r²SCAN+U gives Cs2Cu3SnF12 (space group P21/c) a calculated Eg of 3.14 eV. r²SCAN+rVV10 predicts that Ba2PdSb2 (space group C2/m) has an absorption cross section per particle volume (C_abs/V) for a small sphere immersed in water, 400 to 700 nm of 17 μm²/μm³ and an absorption cross section per particle volume (C_abs/V) for a small sphere immersed in water, 700 to 1350 nm of 7.0 μm²/μm³.